Simulation summary

[GGA-PBEsol] SrV3O7 in Pmmn, #59, Al_{V} center (9-fold site), site fraction 1/12: net spin moment of the cell = 10 μB, largest spin moment on one atom = 0.731 μB